Computed values

formula; symmetry; case; theory; result
ordered Si₀.₅Ge₀.₅; Pnnm, No. 58; antimony atom occupying a germanium lattice site, site fraction 1/16; PET-OMAD-S (machine-learned potential); substitution energy 0.79 eV
(110) YAg₈ surface; I4/mmm, No. 139; 18.6 Å thick layer; PET-MAD-S 1.6 (machine-learned potential); surface energy 0.96 J/m²
(110) SrCuGe surface; I4₁md, No. 109; 12.1 Å thick layer; GGA-PBEsol; calculated band gap 0.00 eV
TaPd₅Ag₂; Fmmm, No. 69; -; r²SCAN; volume 15.7 Å³ per atom